DFT results

MnPb₂O₃ [No. 71] by rMS-RPBEl (remark: not the ground state) → density of states within about 0.2 eV of the Fermi energy 0.181 states/eV per atom, spin polarization around the Fermi energy 13.10 %, maximum local spin moment 3.371 μ_B
Cd₃Ni₂Co [No. 123] by HSE06 → density of states within about 0.2 eV of the Fermi energy 0.389 states/eV per atom
WK₂OCl₅ [No. 107] by GGA-PBEsol → density of states within about 0.2 eV of the Fermi energy 0.389 states/eV per atom
CdZnBa₄ [No. 65], under biaxial strain of -4.5% in the (001) plane by HSE06 → density of states within about 0.2 eV of the Fermi energy 0.846 states/eV per atom, E_strained − E_unstrained 20.15 meV/atom, average in-plane stress (tensile positive) -1.653 GPa
MoZrSe₃Te [No. 156], under biaxial strain of -1% in the (0001) plane by HSE06 → density of states within about 0.2 eV of the Fermi energy 0.285 states/eV per atom
BaMgPdCd [R3m] by optB86b-vdW → density of states within about 0.2 eV of the Fermi energy 0.602 states/eV per atom, Fermi-surface average of v_F 5.137 10⁵ m/s
PtRu₂ [No. 187] by rSCAN → density of states within about 0.2 eV of the Fermi energy 1.011 states/eV per atom
Ge₂SeTe [No. 122] by WC → density of states within about 0.2 eV of the Fermi energy 0.436 states/eV per atom
PbH₄ [No. 15], at p = 8 GPa by r2SCAN+rVV10 → density of states within about 0.2 eV of the Fermi energy 0.055 states/eV per atom
MnAuPt₆ [No. 225] by SCAN (remark: not the ground state; doubtful) → density of states within about 0.2 eV of the Fermi energy 0.831 states/eV per atom
ZnAgSr₂ [No. 123] by GGA-PBEsol → density of states within about 0.2 eV of the Fermi energy 0.869 states/eV per atom, G_Hill 17.23 GPa, Hill-averaged Young's modulus 43.48 GPa, elastic stiffness constant C11 47.93 GPa, elastic stiffness constant C12 22.52 GPa, elastic stiffness constant C13 21.32 GPa
Pt₅W [No. 189] by HSE06 → density of states within about 0.2 eV of the Fermi energy 0.774 states/eV per atom, G_Hill 58.21 GPa, Hill-averaged Young's modulus 164.1 GPa, elastic stiffness constant C11 432.3 GPa, elastic stiffness constant C12 246.0 GPa, elastic stiffness constant C13 221.9 GPa
SmLiS₂ [No. 166] by GGA-PBEsol → density of states within about 0.2 eV of the Fermi energy 2.211 states/eV per atom, Fermi-surface average of v_F 0.549 10⁵ m/s, spin polarization around the Fermi energy 100 %, maximum local spin moment 5.215 μ_B
Nb₂Zr₂CN [No. 10], at the lattice parameters of Zr₂Mo₂CN by HSE06 → density of states within about 0.2 eV of the Fermi energy 0.320 states/eV per atom
VFeCoAl [F-43m] by LDA → density of states within about 0.2 eV of the Fermi energy 1.114 states/eV per atom, Fermi-surface average of v_F 1.581 10⁵ m/s, spin polarization around the Fermi energy 34.55 %, maximum local spin moment 0.359 μ_B
MoSi2-type PdZr₂, +4.5% shear, axes [110] and [001] by LDA → density of states within about 0.2 eV of the Fermi energy 0.660 states/eV per atom, Fermi-surface average of v_F 4.324 10⁵ m/s, E_strained − E_unstrained 8.361 meV/atom, shear component of the stress tensor 3.150 GPa
NbPt2Cu [Pmmm], on the lattice of WPt2Cu by r²SCAN → density of states within about 0.2 eV of the Fermi energy 0.495 states/eV per atom, Fermi-surface average of v_F 6.079 10⁵ m/s
CdPd₇ [No. 225] by HSE06 → density of states within about 0.2 eV of the Fermi energy 1.114 states/eV per atom
Al₅N₂P₂As [No. 160], -3% strain along [1-100], no Poisson relaxation by HLE17 → density of states within about 0.2 eV of the Fermi energy 0.024 states/eV per atom
Ga₃Al₂P₄Bi [No. 160] by HSE06 → density of states within about 0.2 eV of the Fermi energy 0.055 states/eV per atom
Ti₃HfN₄ [No. 47] by HISS → density of states within about 0.2 eV of the Fermi energy 0.284 states/eV per atom
VIr3 [Pm-3m] by rVV10 → density of states within about 0.2 eV of the Fermi energy 0.587 states/eV per atom, Fermi-surface average of v_F 4.505 10⁵ m/s
HfTa2Ru3 [P4/mmm] by AM05 → density of states within about 0.2 eV of the Fermi energy 1.092 states/eV per atom
TaP [Pnma] by r²SCAN → density of states within about 0.2 eV of the Fermi energy 0.372 states/eV per atom